Computed values

r²SCAN gives orthorhombic Ti2Ta3B6 (Cmmm, no. 65) a mean imaginary part of the interband dielectric function from 800 to 2500 nm of 37.
r²SCAN predicts that monoclinic Rh3Pt4Cu2 (C2/m, no. 12) has a mean imaginary part of the interband dielectric function from 800 to 2500 nm of 91.
r²SCAN gives rhombohedral EuZrAs2 (R-3m, no. 166) a mean imaginary part of the interband dielectric function from 800 to 2500 nm of 19.
r²SCAN predicts that orthorhombic RhIr2Pt (Pmm2, no. 25) has a mean imaginary part of the interband dielectric function from 800 to 2500 nm of 108.
r²SCAN gives monoclinic Pd8Ga2P (C2/m, no. 12) a mean imaginary part of the interband dielectric function from 800 to 2500 nm of 40.
r²SCAN gives monoclinic RhPd3Si4 (Pm, no. 6) a mean imaginary part of the interband dielectric function from 800 to 2500 nm of 16.
r²SCAN gives tetragonal CaY2Si2 (P4/mbm, no. 127) a mean imaginary part of the interband dielectric function from 800 to 2500 nm of 16.
r²SCAN gives orthorhombic Tm3Cu4Si4 (Immm, no. 71) a mean imaginary part of the interband dielectric function from 800 to 2500 nm of 19.
r²SCAN gives NbPt3Zn2 (P4/mmm) a mean imaginary part of the interband dielectric function from 800 to 2500 nm of 36.
r²SCAN predicts that orthorhombic ScCu5Au6 (Cmmm, no. 65) has a mean imaginary part of the interband dielectric function from 800 to 2500 nm of 37.
r²SCAN predicts that hexagonal TiCo6Si6 (P6/mmm, no. 191) has a mean imaginary part of the interband dielectric function from 800 to 2500 nm of 33.
r²SCAN predicts that BaPtGe2Si (I4mm) has a mean imaginary part of the interband dielectric function from 800 to 2500 nm of 27.
r²SCAN predicts that tetragonal Y5P4S (I4/m, no. 87) has a mean imaginary part of the interband dielectric function from 800 to 2500 nm of 0.57.
r²SCAN predicts that tetragonal Hf2Ga (I4/mcm, no. 140) has a mean imaginary part of the interband dielectric function from 800 to 2500 nm of 25.
r²SCAN predicts that tetragonal Sm2CdGe2 (P4/mbm, no. 127) has a mean imaginary part of the interband dielectric function from 800 to 2500 nm of 19.
r²SCAN gives orthorhombic YSc3 (Imm2, no. 44) a mean imaginary part of the interband dielectric function from 800 to 2500 nm of 26.